compound	case	theory	remark	result
amorphous SiOₓ with x = 1.75 (modelled as Si40O70)	reaction Si-O + H2 → Si-H + H-O of one molecule with one Si-O bond, at one 1.63 Å bond picked for a low product, with the attacked Si bonded to 4 O, and the leaving O to 2 Si at an angle of 139° to the bond, in the product	r2SCAN+rVV10	the glass is a bond-switching model	QTAIM charge of the attacked Si center 3.12 e; AIM charge on the departing oxygen atom -1.48 e; AIM charge on the attacking hydrogen atom from the reactant molecule -0.65 e; q_Bader(transferred H) 0.66 e
silicon-rich amorphous SiN:H containing 13 at.% hydrogen (modeled as Si₅₂N₅₆H₁₆)	reaction Si-H + NH3 → Si-NH2 + H2 of one molecule with one Si-H bond, at one 1.48 Å bond picked as typical, with the attacked Si bonded to H at 1.48, N at 1.75, N at 1.76 and Si at 2.25 Å, and the leaving H to 1 Si, with the molecule beside it, before it reacts	r2SCAN+rVV10	the glass is a bond-switching model	QTAIM charge of the attacked Si center 1.86 e; AIM charge on the departing hydrogen atom -0.65 e; partial charge (Bader) on the molecule's N -1.26 e; q_Bader(transferred H) 0.41 e